Calculated properties

Task: estimate the PBE+U result for MnCr₃P₄O₁₆ (Pm, No. 6).
Answer: volume 11.5 Å³ per atom